PBEsol on HSE06 geometries predicts that a magnesium divacancy (V_Mg–V_Mg) in MgO in No. 225 (charge -2, spin 1, about D2h symmetry, nucleus: Mg with 6 O at 2.04 to 2.16 Å, 2.11 Å from the atom with the most spin, mean of 4 alike) has a quadrupole coupling eQVzz/h of ²⁵Mg of 3.33 MHz and a net spin on the atom (in its Voronoi cell) of -0.004 electrons.